Computed values

At the r2SCAN+SOC level, electrons in AlGaS<sub>3</sub> [Cc] shows a S at carrier concentration 1e+18 cm⁻³ and T = 300 K of -403 μV/K, a S at carrier concentration 1e+19 cm⁻³ and T = 300 K of -226 μV/K, a S at carrier concentration 1e+20 cm⁻³ and T = 300 K of -152 μV/K and a S at carrier concentration 1e+21 cm⁻³ and T = 300 K of -88 μV/K.
At the HSE06+SOC level, holes in InCo<sub>2</sub>Nb<sub>2</sub>Sb [I-42d] shows a (PF/τ)_max (300 K) of 7.3 ×10¹⁰ W/(m K² s), a (PF/τ)_max (600 K) of 21 ×10¹⁰ W/(m K² s) and a (PF/τ)_max (900 K) of 34 ×10¹⁰ W/(m K² s).
According to r2SCAN+rVV10 and r2SCAN, BiMg<sub>2</sub>BaSb [P3m1] (remark: signs depend on the cell's orientation) has an e15 coefficient of 0.01 C m⁻², an e22 coefficient of 0.00 C m⁻², an e31 coefficient of -0.01 C m⁻² and an e33 coefficient of 0.00 C m⁻².
At the r2SCAN level, V<sub>5</sub>RbS<sub>8</sub> [Cm] (temp. 600 K) shows a third-order anharmonic force in classically sampled thermal configurations as a percent of the harmonic force of 24, a four-phonon scattering as a percentage of all scattering of heat-carrying phonons of 15 and a percent of lattice heat conduction due to interband phonon tunneling of 12.
According to r2SCAN, Sc<sub>2</sub>Ba<sub>3</sub>O<sub>5</sub>S [P4/mmm] has a formation energy per atom of -3.26 eV/atom.
According to r2SCAN+rVV10, Se2S [C2] (at 600 K) has a median phonon group velocity (heat-carrying modes, minimum-κ direction) of 1.0 km/s and a median phonon lifetime (heat-carrying modes, minimum-κ direction) of 2.1 ps.
At the HSE06+SOC level, electrons in WOCl<sub>4</sub> [I4] shows a S at carrier concentration 1e+18 cm⁻³ and T = 600 K of -719 μV/K, a S at carrier concentration 1e+19 cm⁻³ and T = 600 K of -520 μV/K, a S at carrier concentration 1e+20 cm⁻³ and T = 600 K of -324 μV/K and a S at carrier concentration 1e+21 cm⁻³ and T = 600 K of -141 μV/K.
At the r2SCAN level, Cr<sub>2</sub>BaS<sub>4</sub> [Pmmn] shows a frequency of the highest phonon mode of 370 cm-1, an average phonon frequency of 222 cm-1, a Debye temperature from the mean lattice vibrational frequency of 426 K, a max. phononic bandgap width of 0 cm-1, a zero-point energy (ZPE) of 41.3 meV/atom and a specific heat at constant volume at 298 K of 0.424 kJ/(kg K).